According to DD-PBE0 on HSE06 geometries, an iridium-on-silicon substitution in alpha-quartz O2Si (spin-1/2 center with charge +2 and roughly C2 symmetry) has an integrated spin density summed over all Ir sites of 0.51 electrons, an integrated spin density summed over all O sites of 0.49 electrons and an integrated spin density summed over all Si sites of 0.00 electrons.